Ti3MoN2 (Imm2, no. 44) by PET-OMAD-S (machine-learned potential) → formation energy -1.2 eV/atom
Ta3W3N4 (P4mm, no. 99) by DFT (PBE) → volume 12 Å³/atom
Pb2HfRuO6 (C2/m, no. 12) by DFT (PBE) → density of states within about 0.2 eV of the Fermi level 0.308 states/eV per atom, spin polarisation near the Fermi level -97.82 %, largest spin moment on one atom 1.374 μB
CdV2O6 (cadmium metavanadate) (Fm-3m, no. 225), pressure: 15 GPa by HSEsol → calculated band gap 1.0 eV
CaCdCo4O8 (F-43m, no. 216), biaxially strained by +2% in the (001) plane by DFT (PBE) → density 5.609 g/cm³, mean distance to the nearest neighbour 1.970 Å, shortest distance from Co to its first shell of neighbours 1.931 Å, longest distance from Co to its first shell of neighbours 1.975 Å, strain normal to the (001) plane -3.267 %
Ca2RuO4 (dicalcium ruthenate) (Cmce, no. 64) by DFT-LDA → net magnetic moment 0.1 μB/atom
chromium vanadate-III by rSCAN (remark: doubtful: it includes the strain energy of another functional's geometry) → energy relative to the Cmmm structure -49.87 meV/atom
Co3Ag3Sn2 (Pmm2, no. 25) by DFT (PBEsol) → density of states within about 0.2 eV of the Fermi level 1.091 states/eV per atom, spin polarisation near the Fermi level -62.17 %, largest spin moment on one atom 1.409 μB
GaAl2N3 (Cm, no. 8) by DFT (PBE) → lattice constant a 11.58 Å, lattice constant b 3.157 Å, lattice constant c 7.477 Å, density 4.166 g/cm³, mean distance to the nearest neighbour 1.913 Å, β of the conventional cell 104.9 °
IrTiSi2 (Pmn21, no. 31) by DFT (PBE) → density 8.102 g/cm³, mean distance to the nearest neighbour 2.485 Å, lattice constant a 3.489 Å, lattice constant b 5.574 Å, lattice constant c 6.244 Å, mean distance from the Ti site to its 10 nearest neighbours 2.705 Å
WTe2 (tungsten ditelluride), two-dimensional (2D) nanosheet by LAK → electron affinity 3.2 eV
VHf3N4 (R-3m), at 1.5 GPa by CHGNet 0.3.0 (machine-learned potential) → volume 11 Å³/atom
WMoS4 (P-6m2) by r2SCAN+D3(BJ) → volume 18 Å³/atom
Ga2TeSe, sheet, +2% biaxial strain in its plane by MACE-MPA-0 (machine-learned potential) → energy relative to the unstrained cell 5.391 meV/atom, mean in-plane stress, positive in tension 1.211 N/m
CdZn3S2Se2 (R3m), +2.4% biaxial strain in the (11-20) plane, other dimensions held by r2SCAN meta-GGA (remark: without LO-TO splitting) → highest zone-center phonon frequency 312 cm-1
VSSe, two-dimensional (2D) nanosheet by RPBE (remark: doubtful) → net magnetic moment 0.3 μB/atom